DFT results

We ran DFT-PBEsol on a two-dimensional (2D) nanosheet of Co1 H2 O2 (spins 120° order) and found that its separation of the outermost nuclei along the surface normal is 4.089 Å.
When a sheet of C3NH5Cl is calculated with DFT-HSE06, the separation of the outermost nuclei along the surface normal is 4.482 Å, the lattice parameter b is 8.839 Å and the mean distance between the chlorine site and the 3 closest atoms is 2.066 Å.